Computed values

When scheelite-type BiAsO$_4$ is calculated with HSE, the calculated least direct gap is 4.59 eV, the calculated band gap with spin-orbit coupling is 3.87 eV, the density is 7.63 g/cm³ and the energy above competing phases is 17 meV/atom. In experiments on BiAsO4 (I41/a), the density is 7.64 g/cm³ (tetrarooseveltite, scheelite type, from X-ray cell).